DFT (r2SCAN) run on NbNi2 in Cmcm finished: enthalpy of formation = -0.2 eV per atom
PET-OMat-S (machine-learned potential) run on Ni9Fe2Sn in Immm finished: transverse elastic wave velocity in the polycrystal = 2.927 km s⁻¹, Θ_D (elastic) = 429.8 K
DFT (r2SCAN) run on BaMgPH in P63mc, (0001) plane strained biaxially by -3% finished: static dielectric constant κ = 12
r²SCAN+rVV10 run on WSnO4 in P213 finished: enthalpy of formation = -2.0 eV per atom; vs measured: WSnO4 (phase not stated): formation enthalpy -1163 kJ/mol, or -2.009 eV/atom (298 K)
DFT-PBEsol run on Hf2AlC MAX phase in P63/mmc finished: single-crystal elastic constant C33 = 268.4 GPa, single-crystal elastic constant C44 = 108.2 GPa, Hill-averaged Poisson ratio = 0.193, aggregate compressional wave velocity V_P = 5.376 km s⁻¹, transverse elastic wave velocity in the polycrystal = 3.316 km s⁻¹, Θ_D (elastic) = 429.7 K
hybrid DFT (HSE06) run on RuFeP4 in P2/m finished: calculated bandgap = 1.1 eV
DFT (r2SCAN) run on Pb3S2Se in P-3m1 (remark: doubtful) finished: directionally averaged hole effective mass (harmonic mean) = 0.143 m0
DFT (r2SCAN) run on Ba3TaN3 in Cmcm finished: cell volume per atom = 23 Å^3/atom
SOGGA11 run on In3Al4As7 in R3m finished: enthalpy of formation = -0.4 eV per atom
SevenNet-0 (machine-learned potential) run on CsNO3 in R32 finished: lowest Γ-point phonon frequency excluding acoustic modes (imaginary reported as negative) = -49.12 cm-1
PET-OMAD-S (machine-learned potential) run on stannite Cu2HgGeS4, (110) plane strained biaxially by +1% (remark: without LO-TO splitting) finished: highest optical phonon frequency at Γ = 357 cm-1
DFT (r2SCAN) run on LaCuOS in P4/nmm finished: lowest Γ-point phonon frequency excluding acoustic modes (imaginary reported as negative) = 62.53 cm-1